DFT results

crystal & symmetry & theory & ΔHf [eV atom⁻¹] \\
\hline
BeGeAs2 & I-42d & PBEsol & -0.16 \\